formula, symmetry, functional, average bond length from Cu to its 6 closest atoms [angstrom]
Cu3SbTe4, C2/m, r²SCAN, 2.860